Computed values

Calculations on gaseous SnI2⁻ (doublet, anion of: tin diiodide) with ωB97X-D3(BJ) yield a harmonic wavenumber of normal mode 1 of 3 in order of increasing frequency of 50 cm-1, a harmonic wavenumber of normal mode 2 of 3 in order of increasing frequency of 166 cm-1 and a harmonic wavenumber of normal mode 3 of 3 in order of increasing frequency of 175 cm-1.
With r2SCAN+rVV10, we obtain for the band of the bend of OH bonded to Hf and Si (one mode per cell) at the reacting site after the step O-H* + HfCl4 → O-HfCl3* + HCl on α-cristobalite SiO2(101) with 4.9 single silanols per nm² (1.6 nm² cell) (remark: such values missed their lab check in r2SCAN+rVV10; the product may have lower forms) a band position (harmonic approximation) of 1136 cm-1 and an ω_harm (D in place of H) of 870 cm-1.
Calculations on gaseous ScBr3⁺ (doublet, cation of: scandium tribromide) with ωB97X-D3(BJ) yield a harmonic wavenumber of normal mode 1 of 6 in order of increasing frequency of 45 cm-1, a harmonic wavenumber of normal mode 2 of 6 in order of increasing frequency of 51 cm-1, a harmonic wavenumber of normal mode 3 of 6 in order of increasing frequency of 140 cm-1, a harmonic wavenumber of normal mode 4 of 6 in order of increasing frequency of 245 cm-1, a harmonic wavenumber of normal mode 5 of 6 in order of increasing frequency of 304 cm-1 and a harmonic wavenumber of normal mode 6 of 6 in order of increasing frequency of 436 cm-1.
Calculations on a complex of a vacant O site and the H interstitial (Va_O–H_i) in rutile tin dioxide (charge +1, C2v symmetry, local vibrational mode: the 2nd highest of 3) with PBEsol at r2SCAN's lattice (remark: the H fills the vacancy) yield a harmonic wavenumber ν̃ of 848 cm-1.
Calculations on the band of the C-H stretch of CH bonded to three C (4 modes per cell) at the reacting site after the step C-H* + MoO2Cl2 → C-MoO2Cl* + HCl on H-passivated diamond(111) with a single H on each top-layer C (0.9 nm² surface cell) with rev-vdW-DF2 (remark: the product may have lower forms) yield an intensity-weighted harmonic frequency ΣI_iω_i/ΣI_i of 2926 cm-1.
With ωB97X-D3(BJ), we obtain for gaseous CHClBr⁻ (singlet, anion of: bromochloromethyl radical) a harmonic wavenumber of normal mode 1 of 6 in order of increasing frequency of 195 cm-1, a harmonic wavenumber of normal mode 2 of 6 in order of increasing frequency of 452 cm-1, a harmonic wavenumber of normal mode 3 of 6 in order of increasing frequency of 546 cm-1, a harmonic wavenumber of normal mode 4 of 6 in order of increasing frequency of 1017 cm-1, a harmonic wavenumber of normal mode 5 of 6 in order of increasing frequency of 1204 cm-1 and a harmonic wavenumber of normal mode 6 of 6 in order of increasing frequency of 2996 cm-1.
With r2SCAN+rVV10, we obtain for the band of the wag of CH2 bonded to C and Si (mixed with the rock of CH3 bonded to C; one mode per cell) at the reacting site after the step Si-H* + Si(nPr)Cl3 → Si-Si(nPr)Cl2* + HCl on Si(100)-(2×1):H with one H bonded to each Si of every dimer (1.2 nm² surface cell) (remark: the product may have lower forms) a band position (harmonic approximation) of 1207 cm-1 and an ω_harm (D in place of H) of 1007 cm-1.
Calculations on the band of the bend of NH bonded to Mo and N (the lower in wavenumber of 2 such; one mode per cell) at the reacting site after the step N-MoF5* + N2H4 → N-MoF4(NHNH2)* + HF (earlier: MoF6 binds at N-H and loses F as HF; one surface proton had also moved) on β-Si3N4(0001) (NH2: 6.0 nm⁻², NH: 6.0 nm⁻²) (1.5 nm² surface cell) with rev-vdW-DF2 (remark: such values missed their lab check in r2SCAN+rVV10; the product may have lower forms; less sure, as it couples to atoms that were held) yield a band position (harmonic approximation) of 667 cm-1.